* individual Nb adatom at the Pd(111) B-step with triangular microfacets: DFT-PBEsol (remark: the adatom is metastable, as it's lower once it enters or rearranges the surface; the program warned about an electronic state) first-neighbour Pd distance at the step foot 2.42 Å, net Bader charge at the bottom of the step 1.26 e, Hirshfeld spin moment, absolute value, at the step's foot 0.00 Bohr magnetons